Computed values

Mg6SeSTe4 in C2/m by PET-MAD-S 1.6 (machine-learned potential) → Hill shear modulus 35.40 GPa, Young's modulus (Voigt–Reuss–Hill average) 86.48 GPa, highest Γ-point phonon frequency of the simulation cell 303.8 cm⁻¹, Poisson's ratio (Hill) 0.222, polycrystalline longitudinal elastic wave velocity vl 4.716 km s⁻¹, polycrystalline transverse sound velocity 2.821 km s⁻¹
CdMgSSe in P3m1, (11-20) surface, 8.3 Å film by PBE → calculated direct band gap 2.385 eV
PtNi2 in P2/m, (001) surface, 6.3 Å film by vdW-DF-cx → net spin moment 0.59 μ_B/atom
(0 0 1)-oriented Al4Ni3 surface in C2/m, thickness t = 13.7 Å by EAM (force field) → γ_surf 1.64 J/m²
Al3PAs2 in Imm2 by PBE → bulk elastic modulus 72 GPa
Al5Ag2 in R-3m by SevenNet-0 (machine-learned potential) → enthalpy of formation 0.00 eV per atom
LiAg3Br4 in C2/m, (010) surface, 6.1 Å film by PBE → γ_surf 0.23 J/m²
NbTa3S8 in Cm, neutral S-site vacancy (site 4 of 4), 24-atom host supercell by LDA (remark: doubtful) → density of states within about 0.4 eV of the Fermi energy 0.521 states/eV per atom
Na3Ag2Cl5 in Immm, (010) surface, 5.5 Å film by PBE0+D3(BJ) → calculated VBM–CBM gap 4.53 eV
Pt3Ti3GeSi2 in P-62m by PET-OMat-S (machine-learned potential) → Hill shear modulus 62.97 GPa, Young's modulus (Voigt–Reuss–Hill average) 168.5 GPa, elastic tensor component C11 254.2 GPa, elastic tensor component C12 138.3 GPa, elastic tensor component C13 140.6 GPa, elastic tensor component C33 215.7 GPa
ScSbSe2Te in R3m by PBE+D3(BJ) → calculated VBM–CBM gap 0.51 eV
(1 0 0)-oriented GeSiO4 surface in P21, thickness t = 13.2 Å by HSE06@PBE → calculated VBM–CBM gap 3.20 eV